Ga2CaCl6 in R-3; r2SCAN+rVV10; ΔEf -1.8 eV per atom